{"compound": "NbO4Ti", "space_group": "No. 65", "system": "(010) facet, 3.4 Å film", "method": "GGA-PBE", "mean distance to the nearest neighbour [Å]": 1.953, "distance between the film's outermost nuclei [Å]": 2.551, "shortest distance between two atoms [Å]": 1.942}
{"compound": "HfN2Zr", "space_group": "No. 187", "system": "(11-20) facet, 7.9 Å film", "method": "GGA-PBEsol", "mean distance to the nearest neighbour [Å]": 2.155, "distance between the film's outermost nuclei [Å]": 6.269, "shortest distance between two atoms [Å]": 2.066}
{"compound": "As3Ga2In", "space_group": "No. 44", "system": "(010) facet, 12.5 Å film", "method": "GGA-PBE", "mean distance to the nearest neighbour [Å]": 2.504, "distance between the film's outermost nuclei [Å]": 11.10, "shortest distance between two atoms [Å]": 2.459}
{"compound": "CrP2V", "space_group": "No. 44", "system": "(010) facet, 6.3 Å film", "method": "GGA-PBE", "remark": "doubtful", "mean distance to the nearest neighbour [Å]": 2.307, "distance between the film's outermost nuclei [Å]": 4.939, "shortest distance between two atoms [Å]": 2.245}
{"compound": "Cr5W2", "space_group": "No. 12", "system": "(110) facet, 8.0 Å film", "method": "GGA-PBEsol", "remark": "doubtful", "mean distance to the nearest neighbour [Å]": 2.370, "distance between the film's outermost nuclei [Å]": 6.902, "shortest distance between two atoms [Å]": 2.288}
{"compound": "CuS2Sc", "space_group": "No. 156", "system": "(11-20) facet, 7.4 Å film", "method": "GGA-PBEsol", "mean distance to the nearest neighbour [Å]": 2.282, "distance between the film's outermost nuclei [Å]": 5.910, "shortest distance between two atoms [Å]": 2.202}
{"compound": "FeHfSi", "space_group": "No. 62", "system": "(010) facet, 7.9 Å film", "method": "GGA-PBEsol", "remark": "doubtful", "mean distance to the nearest neighbour [Å]": 2.387, "distance between the film's outermost nuclei [Å]": 6.172, "shortest distance between two atoms [Å]": 2.270}
{"compound": "MoTe8W3", "system": "ultrathin sheet", "method": "GGA-PBEsol", "mean distance to the nearest neighbour [Å]": 2.736, "height between the outermost atoms [Å]": 4.187, "lattice constant a [Å]": 6.881, "lattice constant b [Å]": 12.50, "mean distance from Mo to its 8 nearest neighbours [Å]": 2.774, "mean distance from W to its 8 nearest neighbours [Å]": 2.775}
{"compound": "Cd3HgTe4", "space_group": "Cm", "system": "(010) surface, 9.2 Å film", "method": "GGA-PBEsol", "mean distance to the nearest neighbour [Å]": 2.768, "distance between the film's outermost nuclei [Å]": 7.345, "shortest distance between two atoms [Å]": 2.749}
{"compound": "CaMgO4", "space_group": "No. 14", "system": "(001) facet, 7.7 Å film", "method": "GGA-PBEsol", "mean distance to the nearest neighbour [Å]": 1.724, "distance between the film's outermost nuclei [Å]": 6.216, "shortest distance between two atoms [Å]": 1.488}
{"compound": "β-germanium nitride", "system": "(0001) facet, 4.6 Å film", "method": "LDA", "mean distance to the nearest neighbour [Å]": 1.787, "distance between the film's outermost nuclei [Å]": 3.773, "shortest distance between two atoms [Å]": 1.735}
{"compound": "sodium selenate", "space_group": "No. 70", "system": "(010) facet, 12.9 Å film", "method": "r²SCAN", "mean distance to the nearest neighbour [Å]": 1.837, "distance between the film's outermost nuclei [Å]": 12.05, "shortest distance between two atoms [Å]": 1.636}
{"compound": "ReS4W", "space_group": "No. 8", "system": "ultrathin sheet, 1 layer", "method": "PBE+D3(BJ)", "mean distance to the nearest neighbour [Å]": 2.393, "height between the outermost atoms [Å]": 3.307, "lattice constant a [Å]": 3.111, "lattice constant b [Å]": 5.488}
{"compound": "MnNiZn2", "space_group": "No. 123", "system": "(110) facet, 3.7 Å film", "method": "LDA", "mean distance to the nearest neighbour [Å]": 2.422, "distance between the film's outermost nuclei [Å]": 2.103, "shortest distance between two atoms [Å]": 2.400}
{"compound": "zinc germanium nitride", "space_group": "No. 156", "system": "(11-20) facet, 8.0 Å film", "method": "GGA-PBE", "mean distance to the nearest neighbour [Å]": 1.876, "distance between the film's outermost nuclei [Å]": 6.850, "shortest distance between two atoms [Å]": 1.768}
{"compound": "tetragonal iron telluride", "space_group": "No. 129", "system": "ultrathin sheet, 1 layer", "method": "rev-vdW-DF2", "mean distance to the nearest neighbour [Å]": 2.550, "height between the outermost atoms [Å]": 3.670, "lattice constant a [Å]": 3.585}
{"compound": "CGeSi2", "space_group": "No. 156", "system": "(11-20) facet, 6.8 Å film", "method": "GGA-PBEsol", "mean distance to the nearest neighbour [Å]": 1.996, "distance between the film's outermost nuclei [Å]": 6.786, "shortest distance between two atoms [Å]": 1.825}
{"compound": "CuPtSn2", "space_group": "No. 164", "system": "(10-10) facet, 14.2 Å film", "method": "LDA", "mean distance to the nearest neighbour [Å]": 2.607, "distance between the film's outermost nuclei [Å]": 12.77, "shortest distance between two atoms [Å]": 2.550}
{"compound": "Pb3SSe2", "space_group": "No. 71", "system": "(100) facet, 8.5 Å film", "method": "GGA-PBEsol", "mean distance to the nearest neighbour [Å]": 2.778, "distance between the film's outermost nuclei [Å]": 6.383, "shortest distance between two atoms [Å]": 2.721}
{"compound": "C49 zirconium disilicide", "system": "(001) facet, 7.4 Å film", "method": "GGA-PBE", "mean distance to the nearest neighbour [Å]": 2.527, "distance between the film's outermost nuclei [Å]": 5.748, "shortest distance between two atoms [Å]": 2.393}
{"compound": "SeTe5Zn6", "space_group": "No. 5", "system": "(100) facet, 6.4 Å film", "method": "GGA-PBEsol", "mean distance to the nearest neighbour [Å]": 2.524, "distance between the film's outermost nuclei [Å]": 4.596, "shortest distance between two atoms [Å]": 2.416}
{"compound": "Pd2HgCoO4", "space_group": "C2/m", "system": "(100) surface, 5.9 Å film", "method": "LDA", "mean distance to the nearest neighbour [Å]": 1.892, "distance between the film's outermost nuclei [Å]": 5.591, "shortest distance between two atoms [Å]": 1.820}
{"compound": "IrLaP", "space_group": "No. 109", "system": "(110) facet, 4.4 Å film", "method": "GGA-PBEsol", "mean distance to the nearest neighbour [Å]": 2.443, "distance between the film's outermost nuclei [Å]": 3.004, "shortest distance between two atoms [Å]": 2.211}
{"compound": "Cd5S2Se2Te", "space_group": "No. 119", "system": "(100) facet, 8.6 Å film", "method": "GGA-PBEsol", "mean distance to the nearest neighbour [Å]": 2.550, "distance between the film's outermost nuclei [Å]": 7.737, "shortest distance between two atoms [Å]": 2.468}